Calculated properties

[r2SCAN+D4] trigonal copper(II) telluride (CuTe) (P-3m1): shear modulus = 11 GPa, Young's modulus (Y) = 30 GPa
[DFT (r2SCAN)] tetragonal La2NiN2 (I4/mmm): shear modulus = 54 GPa, Young's modulus (Y) = 141 GPa
[r2SCAN+rVV10] Ta2Fe4ZnSn (P4/mmm): shear modulus = 96 GPa, Young's modulus (Y) = 240 GPa
[DFT (r2SCAN)] trigonal Pb3BiNiNb3O13 (P31): shear modulus = 52 GPa, Young's modulus (Y) = 132 GPa
[DFT (r2SCAN)] orthorhombic TiGe7O16 (Cmmm): shear modulus = 144 GPa, Young's modulus (Y) = 362 GPa
[r2SCAN+rVV10] triclinic ordered Sb2Se0.75S2.25 (P-1): shear modulus = 16 GPa, Young's modulus (Y) = 41 GPa
[r2SCAN+rVV10] rhombohedral KIrSe2 (R-3m): shear modulus = 38 GPa, Young's modulus (Y) = 95 GPa
[DFT (r2SCAN)] In4S3 (C2/m): shear modulus = 8 GPa, Young's modulus (Y) = 19 GPa
[DFT (r2SCAN)] cubic Y3ZrO (Pm-3m): shear modulus = 40 GPa, Young's modulus (Y) = 102 GPa
[r2SCAN+rVV10] orthorhombic arsenic(III) sulfide (As2S3) (Pna21): shear modulus = 7 GPa, Young's modulus (Y) = 18 GPa; vs lab value: As2S3 (amorphous): Young's modulus = 15.9 GPa (298 K); As2S3 (amorphous, glass): shear modulus = 6.48 GPa
[DFT (r2SCAN)] orthorhombic hexavanadium tridecaoxide (V6O13) (Fmmm): shear modulus = 69 GPa, Young's modulus (Y) = 184 GPa
[DFT (r2SCAN)] orthorhombic Ba4Au2Sn21 (Fmm2): shear modulus = 15 GPa, Young's modulus (Y) = 39 GPa
[r2SCAN+rVV10] monoclinic Nb2SiTe4 (C2/c), non-spin-polarized: shear modulus = 25.1 GPa, Young's modulus (Y) = 62.3 GPa
[DFT (r2SCAN)] CaNi2O4 (P2/c): shear modulus = 34 GPa, Young's modulus (Y) = 95 GPa
[DFT (r2SCAN)] orthorhombic ZrGa2 (Cmmm): shear modulus = 71 GPa, Young's modulus (Y) = 174 GPa
[DFT (r2SCAN)] monoclinic Pt5P5HS5Cl2 (Pc): shear modulus = 24 GPa, Young's modulus (Y) = 58 GPa
[DFT (r2SCAN)] Ta2GaC MAX phase (P63/mmc): shear modulus = 121 GPa, Young's modulus (Y) = 306 GPa
[DFT (r2SCAN)] tetragonal DyYbMg6 (P4/mmm): shear modulus = 27 GPa, Young's modulus (Y) = 66 GPa
[DFT (r2SCAN)] tetragonal Ni14O15 (I4/m): shear modulus = 94 GPa, Young's modulus (Y) = 246 GPa
[DFT (PBEsol)] B20 manganese monosilicide (P213): shear modulus = 152 GPa, Young's modulus (Y) = 369 GPa
[DFT (r2SCAN)] hexagonal Sc2Hf3Si3C (P63/mcm): shear modulus = 104 GPa, Young's modulus (Y) = 247 GPa
[r2SCAN+rVV10] SnGeO3 (R-3): shear modulus = 34 GPa, Young's modulus (Y) = 83 GPa
[DFT (r2SCAN)] orthorhombic ordered CaTa0.5Nb0.5O2F (Pbcm): shear modulus = 74 GPa, Young's modulus (Y) = 187 GPa
[DFT (r2SCAN)] Nb3Sb2Te5 (I-43m): shear modulus = 70 GPa, Young's modulus (Y) = 170 GPa
[r2SCAN+rVV10] monoclinic ordered Rb0.5K0.5Si3As3 (Pm): shear modulus = 18 GPa, Young's modulus (Y) = 45 GPa
[r2SCAN+rVV10] rhombohedral magnesium indium selenide (MgIn2Se4) (R-3m): shear modulus = 16 GPa, Young's modulus (Y) = 41 GPa
[DFT (r2SCAN)] rhombohedral SrSnSe2 (R-3m): shear modulus = 28 GPa, Young's modulus (Y) = 70 GPa
[DFT (r2SCAN)] cubic Sc8AsSe7 (Fm-3m): shear modulus = 46 GPa, Young's modulus (Y) = 117 GPa
[DFT (r2SCAN)] Sc5O4 (P-3m1): shear modulus = 92 GPa, Young's modulus (Y) = 231 GPa
[DFT (r2SCAN)] B2O3 (Pbcn): shear modulus = 171 GPa, Young's modulus (Y) = 380 GPa; vs lab value: B2O3 (amorphous): shear modulus = 7 GPa, Young's modulus = 17.4 GPa (293 K)
[r2SCAN+rVV10] MgAl3NOF12 (Pmm2): shear modulus = 58 GPa, Young's modulus (Y) = 147 GPa
[DFT (r2SCAN)] hexagonal Mg3AlO2 (P63/mmc): shear modulus = 81 GPa, Young's modulus (Y) = 195 GPa